We ran r2SCAN on trigonal Mg₄TaNbO₉ (P3c1) and found that its volume is 10.7 Å³ per atom.
We ran HSE06 on orthorhombic Nb₁₁Ta (Cmmm) and found that its volume is 17.9 Å³ per atom.
We ran rVV10 on CCl4 (C2/c) and found that its volume is 23.8 Å³ per atom.
We ran HSEsol on monoclinic Pt₄MgGa₅ (Cm) (ε_[001] = +2%, uniaxial) and found that its volume is 16.3 Å³ per atom.
When orthorhombic MnPtCo₃Ni₃ (Amm2) (+0.5% (010) biaxial strain) is calculated with SevenNet-l3i5 (machine-learned potential), the volume is 11.7 Å³ per atom.
When trigonal CoNi₃Sn₂ (P3̄m1) (-2.4% (0001) biaxial strain) is calculated with PBEsol, the volume is 12.9 Å³ per atom.
We ran PBEsol on tetragonal Y₄Pd₃Pt (P4/mmm) and found that its volume is 20.6 Å³ per atom.
When BiNi2GaO6 (R3) (-1.2% biaxial strain in the (11-20) plane) is calculated with HSEsol, the volume is 10.2 Å³ per atom.